Simulation summary

- C adatom on Ag(110): DFT-PBEsol (remark: not checked against measurements; the adatom is metastable, as it's lower once it enters or rearranges the surface) adsorption energy relative to the free atom (negative = bound) -4.394 eV
- a single S adatom on Mg(0001): r2SCAN+rVV10 (remark: not checked against measurements) adsorption energy relative to the free atom (negative = bound) -5.397 eV
- a single Ag adatom on Cu(110) under 3% of biaxial compression: DFT-PBEsol (remark: the same calculation in r2SCAN+rVV10 missed its lab check on metal adatoms) adsorption energy relative to the free atom (negative = bound) -2.982 eV
- a single Ta adatom on Au(111) under 1.5% of biaxial compression: RPBE (remark: the same calculation in r2SCAN+rVV10 missed its lab check on metal adatoms; a lower site may have been missed; the adatom is metastable, as it's lower once it enters or rearranges the surface) adsorption energy relative to the free atom (negative = bound) -3.703 eV
- Ge/1T-SnS2 monolayer (single adatom): rev-vdW-DF2 (remark: not checked against measurements) adsorption energy relative to the free atom (negative = bound) -2.956 eV
- a single Y adatom on W(100): r2SCAN+rVV10 (remark: this method missed its lab check on metal adatoms; the program warned about an electronic state; the slab's magnetism may be an artefact) adsorption energy relative to the free atom (negative = bound) -5.492 eV
- a single O adatom on Re(0001): DFT-PBEsol (remark: not checked against measurements) adsorption energy relative to the free atom (negative = bound) -7.231 eV
- a single Pb adatom on monolayer 1T-PtS2: HSE06+D3(BJ)//r2SCAN+rVV10 (remark: the same calculation in r2SCAN+rVV10 missed its lab check on metal adatoms) adsorption energy relative to the free atom (negative = bound) -1.699 eV
- lone Ag adatom on a coherently strained 2 ML Ag overlayer on Pt(111): RPBE (remark: the same calculation in r2SCAN+rVV10 missed its lab check on metal adatoms; the added element's arrangement is assumed) adsorption energy relative to the free atom (negative = bound) -1.586 eV
- a single P adatom on Ru(0001): DFT-PBEsol (remark: not checked against measurements) adsorption energy relative to the free atom (negative = bound) -6.065 eV